DFT results

Calculations on a zirconium interstitial (Zr_i) in S3SnZr [Pnma] with r²SCAN+rVV10 with HSE06 band edges (remark: further charges may be stable) yield a (+4/+3) transition level above the valence band of 0.66 eV, a (+4/+3) transition level below the conduction band of 0.86 eV, a (+3/+2) triple donor level above the valence band of 0.92 eV, a (+3/+2) triple donor level below the conduction band of 0.61 eV, a (+2/+1) double donor level above the valence band of 1.28 eV and a (+2/+1) double donor level below the conduction band of 0.25 eV.